WMoSiGe3 [Amm2] | revTPSS | reflectance R at λ = 589 nm: 56.93 % | refractive index at 589 nm: 5.993 | k at 589 nm: 2.599 | refractive index at 193 nm: 2.289 | k at 193 nm: 4.055
ZrW2MoSe3S5 [Pm] | r2SCAN+D3(BJ) | reflectance R at λ = 589 nm: 33.87 % | refractive index at 589 nm: 3.667 | refractive index at 193 nm: 2.013 | k at 193 nm: 2.197
Ni8ZnHg5Ge2 [Amm2] | PBEsol | reflectance R at λ = 589 nm: 47.62 % | refractive index at 589 nm: 2.492 | k at 589 nm: 2.614 | refractive index at 193 nm: 1.194 | k at 193 nm: 2.259
ordered W0.25Mo0.75 [Fm-3m] | MS-PBEl | reflectance R at λ = 589 nm: 56.52 % | refractive index at 589 nm: 4.224 | k at 589 nm: 3.401 | refractive index at 193 nm: 1.027 | k at 193 nm: 3.268
HfScAs [Pmm2] | MS-B86bl | reflectance R at λ = 589 nm: 46.87 % | refractive index at 589 nm: 2.933 | refractive index at 193 nm: 1.762 | k at 193 nm: 2.440
VCu5 [P2/m] | r²SCAN | reflectance R at λ = 589 nm: 61.79 % | refractive index at 589 nm: 3.514 | k at 589 nm: 4.051 | refractive index at 193 nm: 1.277 | k at 193 nm: 2.087
coloradoite (HgTe), substitutional Sb impurity at the Hg site (Sb_Hg), dopant: Sb, 6.25% | r²SCAN (remark: doubtful: the k-mesh, or the interpolation on it, may be too coarse) | reflectance R at λ = 589 nm: 32.67 % | refractive index at 589 nm: 2.937 | k at 589 nm: 1.396
Sc2Pt4Zn3 [C2/m] | LDA | reflectance R at λ = 589 nm: 57.76 % | refractive index at 589 nm: 2.887 | k at 589 nm: 3.497 | refractive index at 193 nm: 1.354 | k at 193 nm: 2.165
RuAl<sub>2</sub> [I4/mmm], Bi replacing Al, 1 out of 18 | PBEsol (remark: doubtful: the moment doesn't fit the electron count, so bands are partly filled on this k-mesh) | reflectance R at λ = 589 nm: 45.00 % | refractive index at 589 nm: 4.783 | k at 589 nm: 1.159 | refractive index at 193 nm: 1.774 | k at 193 nm: 2.994
ScInMnMoO6 [R3] | PBEsol (remark: doubtful: two programs disagree under PBEsol) | reflectance R at λ = 589 nm: 17.89 % | k at 589 nm: 0.320
cubic Laves phase ZrMo2, neutral Zr vacancy (V_Zr), periodic cell with 24 atoms | PBEsol | reflectance R at λ = 589 nm: 65.47 % | refractive index at 589 nm: 3.891 | k at 589 nm: 4.599 | refractive index at 193 nm: 0.973 | k at 193 nm: 2.755
zircon-type LuVO4 [I41/amd] | HSE06+BSE | reflectance R at λ = 589 nm: 13.66 % | refractive index at 589 nm: 2.172
SrRu2O6 [P-31m] | PBEsol (remark: doubtful: two programs disagree under PBEsol) | reflectance R at λ = 589 nm: 8.012 % | refractive index at 589 nm: 1.767
W4Ta3Mo9 [Pm-3m] | r²SCAN | reflectance R at λ = 589 nm: 54.92 % | k at 589 nm: 3.286 | refractive index at 193 nm: 1.037 | k at 193 nm: 3.443
Rb2CdZnF6 [Fm-3m], substitutional In impurity at the Cd site (In_Cd), 1 out of 4 | PBEsol | reflectance R at λ = 589 nm: 1.997 % | refractive index at 589 nm: 1.328 | k at 589 nm: 0.029 | refractive index at 193 nm: 1.534 | k at 193 nm: 0.194
2H graphite (C) | AK13 | reflectance R at λ = 589 nm: 26.30 % | refractive index at 589 nm: 2.398 | k at 589 nm: 1.212 | refractive index at 193 nm: 0.843 [expt.: refractive index = 2.5 (graphite, at 589 nm)]
CaFeTaO5 [C2/c], neutral O vacancy (V_O) (site 1 of 3), periodic cell with 32 atoms | PBEsol | reflectance R at λ = 589 nm: 18.20 % | refractive index at 589 nm: 2.460 | k at 589 nm: 0.242 | refractive index at 193 nm: 1.893 | k at 193 nm: 1.083
MgIn2CuAl3Ge2 [Amm2] | r²SCAN | reflectance R at λ = 589 nm: 74.05 % | refractive index at 589 nm: 3.264 | k at 589 nm: 5.668 | refractive index at 193 nm: 0.395 | k at 193 nm: 2.269
YAgTiS4 [Imma] | PBEsol | reflectance R at λ = 589 nm: 41.22 % | refractive index at 589 nm: 2.728 | k at 589 nm: 2.160 | refractive index at 193 nm: 2.006 | k at 193 nm: 1.480
Sc2Pd4Zn3 [C2/m] | PBEsol | reflectance R at λ = 589 nm: 53.86 % | refractive index at 589 nm: 2.588 | k at 589 nm: 3.092 | refractive index at 193 nm: 1.274 | k at 193 nm: 2.160
FeGe2 [P4_2/mnm], neutral Fe vacancy (V_Fe), periodic cell with 24 atoms | PBEsol (remark: doubtful: the moment doesn't fit the electron count, so bands are partly filled on this k-mesh) | reflectance R at λ = 589 nm: 48.32 % | refractive index at 589 nm: 4.548 | k at 589 nm: 2.102 | refractive index at 193 nm: 0.978 | k at 193 nm: 2.482
zinc-blende GaN [F-43m] | DD-RSH-CAM | reflectance R at λ = 589 nm: 14.47 % | refractive index at 589 nm: 2.228 | k at 589 nm: 0.000 | refractive index at 193 nm: 2.599 | k at 193 nm: 0.405 [expt.: refractive index = 2.25 (zincblende, at 1550 nm)]
Sr2AgB2S6 [C2/m] | PBEsol | reflectance R at λ = 589 nm: 14.47 % | refractive index at 589 nm: 2.174 | k at 589 nm: 0.305 | refractive index at 193 nm: 2.144 | k at 193 nm: 1.665
Ag4AuSn [C2/m] | mTASK | reflectance R at λ = 589 nm: 74.58 % | refractive index at 589 nm: 1.621 | k at 589 nm: 4.317 | refractive index at 193 nm: 1.111 | k at 193 nm: 1.462
HfAl2Ga [F222] | LDA | reflectance R at λ = 589 nm: 49.70 % | refractive index at 589 nm: 4.916 | refractive index at 193 nm: 0.986 | k at 193 nm: 2.796
ordered Ta1.5Nb1.5Pt [R32] | PBEsol | reflectance R at λ = 589 nm: 63.74 % | refractive index at 589 nm: 4.169 | k at 589 nm: 4.391 | refractive index at 193 nm: 1.951 | k at 193 nm: 2.770
Ir2SnPb7 [Cm] | PBEsol | reflectance R at λ = 589 nm: 64.47 % | refractive index at 589 nm: 3.080 | k at 589 nm: 4.246 | refractive index at 193 nm: 0.690 | k at 193 nm: 2.162
SnZnTe2 [Pmmn] | rev-vdW-DF2 (remark: doubtful: the k-mesh, or the interpolation on it, may be too coarse) | reflectance R at λ = 589 nm: 55.33 % | refractive index at 589 nm: 3.193 | k at 589 nm: 3.318
YCu4Ga2 [I4/mmm] | PBEsol (remark: doubtful) | reflectance R at λ = 589 nm: 56.89 % | refractive index at 589 nm: 3.501
MgV3O4F4 [Pm], neutral V vacancy (next to 6 O), 24-atom cell | r²SCAN | reflectance R at λ = 589 nm: 5.968 % | refractive index at 589 nm: 1.560 | k at 589 nm: 0.287 | refractive index at 193 nm: 1.818 | k at 193 nm: 0.773
Sn2GeSi2C [Cm] | PBEsol | reflectance R at λ = 589 nm: 44.30 % | refractive index at 589 nm: 4.359 | k at 589 nm: 1.608 | refractive index at 193 nm: 0.910 | k at 193 nm: 2.552
Heusler TiCu2Al | r2SCAN+rVV10 | reflectance R at λ = 589 nm: 42.06 % | refractive index at 589 nm: 2.593 | k at 589 nm: 2.234 | refractive index at 193 nm: 1.413 | k at 193 nm: 2.743